GGA-PBEsol run on Cd2GeO4 (I-42m) finished: hole effective mass mh* harmonically averaged over directions = 2.234 m_0, shear modulus (VRH average) = 16.58 GPa, VRH Young's modulus = 46.08 GPa, C11 = 108.2 GPa, C12 = 75.21 GPa